Within DFT-PBEsol, NaLi₂CrO₄ in I4̄2m, No. 121 is found to have a calculated band gap of 0.00 eV.